Simulation summary

AuC$_{2}$N$_{3}$ [Cmcm, No. 63] by rVV10 => formation energy from the elements 0.3 eV atom⁻¹
Co$_{2}$Zn$_{2}$Ge [P$\bar{3}$m1, No. 164] by optB88-vdW => formation energy from the elements -0.1 eV atom⁻¹
Pb7Se4Te3 [R3m] by MACE-MPA-0 (machine-learned potential) => formation energy from the elements -0.5 eV atom⁻¹
V$_{2}$HfWS$_{8}$ [Pmm2, No. 25] by r2SCAN+D3(BJ) => formation energy from the elements -1.1 eV atom⁻¹
RuIr [P-6m2] by LDA+SOC => formation energy from the elements 0.0 eV atom⁻¹
V$_{3}$AlC$_{2}$ [P6$_{3}$/mmc, No. 194] by PET-MAD-S 1.6 (machine-learned potential) => formation energy from the elements -0.6 eV atom⁻¹
ScAgTiS$_{4}$ [Imma, No. 74] by r2SCAN+rVV10 => formation energy from the elements -1.5 eV atom⁻¹
Ga$_{4}$AlP$_{3}$NSb [Cm, No. 8] by r2SCAN+SOC (remark: doubtful: it includes the strain energy of another functional's geometry) => formation energy from the elements -0.4 eV atom⁻¹
Hg$_{4}$Cu$_{4}$As$_{3}$P [I4mm, No. 107] by PET-OMAD-S (machine-learned potential) => formation energy from the elements 0.1 eV atom⁻¹
Sr$_{2}$ScPO$_{6}$ [Fm$\bar{3}$m, No. 225] by DFT (LDA) (remark: doubtful: it includes the strain energy of another functional's geometry) => formation energy from the elements -3.3 eV atom⁻¹
ordered In0.25Ga0.25Al0.5N [Pmm2] by RPA@r2SCAN => formation energy from the elements -0.9 eV atom⁻¹
Ta$_{5}$Bi [Cmmm, No. 65] by DFT-HSE06 => formation energy from the elements 0.1 eV atom⁻¹
In$_{4}$AsP$_{3}$ [Cm, No. 8] by DFT-PBEsol => formation energy from the elements -0.2 eV atom⁻¹
CsGaS$_{2}$-mC16 by DFT-HSE06 (remark: doubtful: it includes the strain energy of another functional's geometry) => formation energy from the elements -1.2 eV atom⁻¹
Cu3O [P-31m] by DFT-PBEsol => formation energy from the elements -0.2 eV atom⁻¹
Ti$_{2}$TaSi$_{2}$ [P4/mbm, No. 127] by MS-PBEl => formation energy from the elements -0.7 eV atom⁻¹
Hf$_{3}$PdAg$_{2}$ [P4/mmm, No. 123] by DFT-HSE06 (remark: doubtful: it includes the strain energy of another functional's geometry) => formation energy from the elements -0.1 eV atom⁻¹
Mg4Rh3Ir [R-3m] by DFT-HSE06 => formation energy from the elements -0.5 eV atom⁻¹
YGaCO [R$\bar{3}$m, No. 166] by DFT-r2SCAN => formation energy from the elements -1.6 eV atom⁻¹
MgHgS$_{2}$ [I4$_{1}$/amd, No. 141] by DFT-r2SCAN => formation energy from the elements -0.8 eV atom⁻¹
Mg$_{3}$Hf$_{3}$NiPd$_{5}$ [Cmm2, No. 35] by DFT-r2SCAN => formation energy from the elements -0.6 eV atom⁻¹
SnCd$_{4}$Se$_{4}$Te [R3m, No. 160] by DFT-r2SCAN (remark: doubtful: it includes the strain energy of another functional's geometry) => formation energy from the elements -0.6 eV atom⁻¹
Al$_{3}$BN$_{2}$P$_{2}$ [P$\bar{4}$m2, No. 115] by DFT (LDA) (remark: doubtful: it includes the strain energy of another functional's geometry) => formation energy from the elements -0.9 eV atom⁻¹
NbIrSi [F$\bar{4}$3m, No. 216] by rSCAN => formation energy from the elements -0.8 eV atom⁻¹
RuPdP [P4/nmm] by MACE-MPA-0 (machine-learned potential) => formation energy from the elements -0.5 eV atom⁻¹
Pb$_{4}$CdTe$_{5}$ [R$\bar{3}$m, No. 166] by DFT-r2SCAN => formation energy from the elements -0.5 eV atom⁻¹
Sr3Mn2O8 [R-3m] by DFT-HSE06 => formation energy from the elements -2.2 eV atom⁻¹
HfSSe [Pnma, No. 62] by DFT-r2SCAN => formation energy from the elements -1.6 eV atom⁻¹
RhRuAl$_{2}$ [Fm$\bar{3}$m, No. 225] by DFT-PBEsol => formation energy from the elements -0.9 eV atom⁻¹
Sn$_{2}$Si$_{3}$Ge$_{3}$ [Pm, No. 6] by DFT-r2SCAN => formation energy from the elements 0.1 eV atom⁻¹
MgScNi [Cmcm, No. 63] by DFT-HSE06 (remark: doubtful: it includes the strain energy of another functional's geometry) => formation energy from the elements -0.3 eV atom⁻¹
NbVN$_{2}$ [Pmc2$_{1}$, No. 26] by r2SCAN+D3(BJ)+SOC => formation energy from the elements -1.3 eV atom⁻¹